When interstitial Ti in monoclinic HfO2 (space group P21/c) (net spin 0 μB at charge +2 and 1 μB at charge +1) is calculated with HISS (remark: the spin is unsure; a lower electronic state was found; this method missed its lab check), the charge-state transition level (+2/+1) referenced to the VBM is 4.83 eV and the charge-state transition level (+2/+1) under the CBM is 1.75 eV.

When Pt at a substitutional site (Pt_Si) in Si is calculated with G0W0@r2SCAN + r2SCAN relaxation energies (remark: not converged with the cell's size; spin-orbit coupling matters here, and is left out; less sure for a partly filled d or f shell; not checked against measurements), the charge-state transition level (+1/0) referenced to the VBM is 0.52 eV and the charge-state transition level (0/−1) referenced to the VBM is 0.97 eV. Experiment gives Si (Fd-3m) a defect level above the valence band of 0.31 eV (for Pt, donor, 0/+, substitutional) and a defect level above the valence band of 0.42 eV (for Pt, acceptor, lower of two levels).

When a H substitutional on O (H_O) in tetragonal O2Zr is calculated with HSE (remark: the carriers may be the host's own; the host's gap may be too narrow; this method missed its lab check), the charge-state transition level (+3/+1) referenced to the VBM is 3.36 eV, the charge-state transition level (+3/+1) under the CBM is 2.38 eV, the charge-state transition level (+1/−1) referenced to the VBM is 5.12 eV and the charge-state transition level (+1/−1) under the CBM is 0.62 eV.

When In on C's site in 4H-SiC (space group P63mc) (on the 2b site with 4 Si neighbours at a mean 1.88 Å) is calculated with r2SCAN with HSE06 band edges (remark: a charge may not be stable; an unsure finite-size correction; the host's gap may be too narrow; this method missed its lab check), the charge-state transition level (+4/+3) referenced to the VBM is 0.29 eV and the charge-state transition level (+4/+3) under the CBM is 2.85 eV.

When a Mo interstitial defect (Mo_i) in h-BN (space group P63/mmc) is calculated with HSE (remark: a lower state may be missing; less sure for a partly filled d or f shell; the host's gap may be too narrow; this method missed its lab check), the charge-state transition level (+2/+1) referenced to the VBM is 1.07 eV, the charge-state transition level (+2/+1) under the CBM is 4.45 eV, the charge-state transition level (+1/0) referenced to the VBM is 2.74 eV and the charge-state transition level (+1/0) under the CBM is 2.77 eV.

When a Ru substitutional on Ti (Ru_Ti) in cubic O3SrTi is calculated with HSE (remark: less sure for a partly filled d or f shell; a charge may not be stable; the host's gap is unsure), the charge-state transition level (+3/+2) referenced to the VBM is 0.40 eV, the charge-state transition level (+3/+2) under the CBM is 2.94 eV, the charge-state transition level (+2/+1) referenced to the VBM is 0.59 eV and the charge-state transition level (+2/+1) under the CBM is 2.74 eV.

We ran HSE on In on Cu's site in Cu2O (space group Pn-3m) (remark: spin-orbit coupling matters here, and is left out) and found that its charge-state transition level (+1/0) referenced to the VBM is 0.56 eV and its charge-state transition level (+1/0) under the CBM is 1.47 eV.

We ran r2SCAN with HSE06 band edges on a Na substitutional on Y (Na_Y) in trigonal FOY (remark: a charge may not be stable; the host's gap may be too narrow; the carriers probably lie mostly on the host's atoms) and found that its charge-state transition level (0/−1) referenced to the VBM is 1.60 eV, its charge-state transition level (0/−1) under the CBM is 5.04 eV, its charge-state transition level (−1/−2) referenced to the VBM is 1.71 eV and its charge-state transition level (−1/−2) under the CBM is 4.93 eV.

When S-substitutional Al in freestanding ML 2H-WS2 is calculated with r2SCAN+rVV10 (remark: such values missed their lab check), the charge-state transition level (+1/0) referenced to the VBM is 0.22 eV, the charge-state transition level (+1/0) under the CBM is 1.75 eV, the Fermi-level position of the +1/0 charge-state transition, with the vacuum level as zero is -5.73 eV, the charge-state transition level (0/−1) referenced to the VBM is 1.41 eV, the charge-state transition level (0/−1) under the CBM is 0.56 eV and the Fermi-level position of the 0/-1 charge-state transition, with the vacuum level as zero is -4.54 eV.

We ran r2SCAN+rVV10 with HSE06 band edges on a Ru interstitial defect (Ru_i) in rhombohedral Sb2Te3 (remark: an unsure finite-size correction; a lower state may be missing; spin-orbit coupling matters here, and is left out; less sure for a partly filled d or f shell; a charge may not be stable; this method missed its lab check) and found that its charge-state transition level (+1/−2) referenced to the VBM is 0.20 eV and its charge-state transition level (+1/−2) under the CBM is 0.23 eV.

When a H interstitial defect (H_i) in beta-N4Si3 is calculated with HSE (remark: a lower state may be missing; the host's gap may be too narrow), the charge-state transition level (+1/−1) referenced to the VBM is 3.32 eV and the charge-state transition level (+1/−1) under the CBM is 2.45 eV.

We ran r2SCAN+rVV10 with HSE06 band edges on a Cu interstitial defect (Cu_i) in α-As2Se3 (remark: a lower state may be missing; less sure for a partly filled d or f shell) and found that its charge-state transition level (+1/−1) referenced to the VBM is 1.61 eV and its charge-state transition level (+1/−1) under the CBM is 0.39 eV.

When a P substitutional on Ba (P_Ba) in tetragonal perovskite BaO3Ti is calculated with HSE (remark: the perfect host is probably unstable at 0 K; the host's gap is unsure), the charge-state transition level (+3/+1) referenced to the VBM is 2.06 eV and the charge-state transition level (+3/+1) under the CBM is 1.31 eV.

We ran r2SCAN+rVV10 + SOC on Y on Se's site in free-standing monolayer 2H-MoSe2 (remark: such values missed their lab check) and found that its charge-state transition level (+1/0) referenced to the VBM is 0.24 eV, its charge-state transition level (+1/0) under the CBM is 1.22 eV, its Fermi-level position of the +1/0 charge-state transition, with the vacuum level as zero is -5.24 eV, its charge-state transition level (0/−1) referenced to the VBM is 1.18 eV, its charge-state transition level (0/−1) under the CBM is 0.28 eV and its Fermi-level position of the 0/-1 charge-state transition, with the vacuum level as zero is -4.30 eV.

We ran DD-RSH-CAM + a hydrogenic model with r2SCAN's band mass on a Si interstitial defect (Si_i) in orthorhombic N5Ta3 (remark: a lower state may be missing; this method missed its lab check) and found that its charge-state transition level (+4/+3) referenced to the VBM is 2.24 eV, its charge-state transition level (+4/+3) under the CBM is 0.06 eV, its charge-state transition level (+3/+2) referenced to the VBM is 2.27 eV, its charge-state transition level (+3/+2) under the CBM is 0.03 eV, its charge-state transition level (+2/+1) referenced to the VBM is 2.29 eV and its charge-state transition level (+2/+1) under the CBM is 0.01 eV.

When Be on Ga's site in GaAl7N8 (space group Cm) (an ordered alloy) is calculated with DD-RSH-CAM (remark: this method missed its lab check), the charge-state transition level (0/−1) referenced to the VBM is 1.75 eV and the charge-state transition level (0/−1) under the CBM is 4.24 eV.

When a P substitutional on Se (P_Se) in orthorhombic GeSe is calculated with r2SCAN+rVV10 with HSE06 band edges + a hydrogenic model with r2SCAN's band mass (remark: this method missed its lab check), the charge-state transition level (0/−1) referenced to the VBM is 0.04 eV and the charge-state transition level (0/−1) under the CBM is 1.31 eV.

We ran r2SCAN with HSE06 band edges on a P substitutional on Mg (P_Mg) in sellaite (F2Mg) (remark: a charge may not be stable; the host's gap may be too narrow) and found that its charge-state transition level (0/−1) referenced to the VBM is 7.44 eV, its charge-state transition level (0/−1) under the CBM is 2.03 eV, its charge-state transition level (−1/−2) referenced to the VBM is 7.67 eV and its charge-state transition level (−1/−2) under the CBM is 1.79 eV.

When a Si substitutional on Y (Si_Y) in cubic O3Y2 (space group Ia-3) (ground-state structure at each charge state q) is calculated with r²SCAN (remark: not checked against measurements), the charge-state transition level (+1/−1) referenced to the VBM is 3.92 eV, the dε(+1/-1)/dP, referenced to the VBM is 37 meV/GPa and the pressure coefficient of the energy separation from the (+1/-1) level up to the CBM is -9 meV/GPa.

We ran HSE on a Pd substitutional on Ga (Pd_Ga) in GaN (net spin moment: 2 μB for charge -1, 1 μB for charge -2) and found that its charge-state transition level (−1/−2) referenced to the VBM is 2.98 eV and its charge-state transition level (−1/−2) under the CBM is 0.23 eV.

When a vacancy of Mo beside O on S's site in free-standing monolayer 2H-MoS2 is calculated with HSE (remark: such values missed their lab check), the charge-state transition level (0/−1) referenced to the VBM is 1.16 eV, the charge-state transition level (0/−1) under the CBM is 1.06 eV, the Fermi-level position of the 0/-1 charge-state transition, with the vacuum level as zero is -5.22 eV, the charge-state transition level (−1/−2) referenced to the VBM is 2.12 eV, the charge-state transition level (−1/−2) under the CBM is 0.10 eV and the Fermi-level position of the -1/-2 charge-state transition, with the vacuum level as zero is -4.26 eV.

We ran HSE on a Nb substitutional on Si (Nb_Si) in alpha-quartz O2Si (net spin moment: 0 μB for charge +1, 1 μB for charge 0) and found that its charge-state transition level (+1/0) referenced to the VBM is 4.74 eV and its charge-state transition level (+1/0) under the CBM is 3.08 eV.

When a C substitutional on O (C_O) in monoclinic Ga2O3 (oxygen site having 3 gallium neighbours, mean distance 1.87 Å, excess of spin-up over spin-down worth 1 μB at charge +5 and 0 μB at charge +4) is calculated with DD-r2SCAN (remark: it has rearranged away from the named sites; the same atoms are lower as another defect; an unsure charge correction), the charge-state transition level (+5/+4) referenced to the VBM is 1.37 eV and the charge-state transition level (+5/+4) under the CBM is 4.18 eV.

When a vacancy–W defect pair (Va_In–W_In) in monoclinic GaInO4Zn (space group P2/m) (ordered cation distribution, stable (not metastable) configuration for each charge state) is calculated with HSE (remark: not checked against measurements), the charge-state transition level (0/−1) referenced to the VBM is 2.96 eV, the dε(0/-1)/dP, referenced to the VBM is -19 meV/GPa and the pressure coefficient of the energy separation from the (0/-1) level up to the CBM is 42 meV/GPa.

We ran HSE on an Al interstitial defect (Al_i) in orthorhombic ordered Hf0.5Zr0.5O2 (space group Cmmm) (remark: a lower state may be missing; the host's gap may be too narrow; this method missed its lab check) and found that its charge-state transition level (+3/+2) referenced to the VBM is 4.91 eV and its charge-state transition level (+3/+2) under the CBM is 0.41 eV.

When a H interstitial defect (H_i) in AlN (net spin moment: 1 μB for charge 0, 0 μB for charge -1) is calculated with DD-r2SCAN (remark: one charge is never the lowest (negative U)), the charge-state transition level (0/−1) referenced to the VBM is 2.88 eV and the charge-state transition level (0/−1) under the CBM is 3.77 eV.